Computed values

With HSE06 ΔSCF on r2SCAN geometries, we obtain for an O atom (neighbours Ga at 1.81 Å (which has 4 O), Zn at 1.96 Å (4 O), In at 2.00 Å (4 O); 2.56 Å from the defect) at an O vacancy (charge +2; the missing O was bonded to 2 In and 1 Zn; nearest metals In at 2.0 Å, In at 2.1 Å, Zn at 2.8 Å, Zn at 3.5 Å and Ga at 3.6 Å) in am-InGaZnO4 (remark: not checked against measurements; a learned potential made the glass; includes a lasting rearrangement of the glass; without the cell's charged background, about 0.2 eV higher per unit of positive charge) an O 1s core-level shift (CLS) from the mean O binding energy in the pristine film of 0.35 eV.